Calculated properties

OH/H-terminated Ge(100)-(2×1) (one of each per dimer, all OH on the same side of the dimer row), surface Ge atom (bonded to H and 2 Ge, and to O of the adsorbate; 1.6 Å below the adsorbate-free surface's top heavy atom) beside reacted O3 (split into O (on Ge) and O2 (on Ge)), surface coverage 0.78 nm⁻²
functional: PBEsol ΔSCF on r2SCAN+rVV10 geometries
remark: a 3p hole stands in for the 3d one; other products may be lower
Ge 3d5/2 BE (vs. E_vac of the adsorbate-free surface, one-point calibration to experiment): 34.52 eV
Ge 3d5/2 chemical shift referenced to the substrate's own Ge 3d5/2 line: 0.65 eV